crystal  symmetry  system  theory  remark  result
ordered GaTe0.375Se0.625  -  point defect As_Se (site 1 of 5) in a sheet, 20% As  revTPSS  doubtful  work function φ 5.29 eV
AuInSn  P63mc  Li substituting for Au, 1 in 8  r2SCAN  -  energy of substitution -0.13 eV
WMo2Si6  Fmmm  (001) surface, 13.6 Å film  PET-MAD-S 1.6 (machine-learned potential)  -  specific surface energy 2.11 J/m^2
SrCF  C2/m, No. 12  point defect B_C, 1 in 8  PBEsol  doubtful: the cell isn't fully relaxed  net μ_spin per cell 1 μ_B; largest atomic spin magnetic moment 0.179 μ_B